DFT results

| Formula | Space group | Case | Functional | d$_{NN}$(Li–S) at q = +1 [angstrom] | Displacement of Li from the lattice site in charge state +1 [angstrom] | d$_{NN}$(Li–S) at q = -1 [angstrom] | Displacement of Li from the lattice site in charge state -1 [angstrom] |
|---|---|---|---|---|---|---|---|
| zinc-blende CdS | F-43m | Li on Cd's site | DD-RSH-CAM | 2.34 | 0.53 | 2.44 | 0.05 |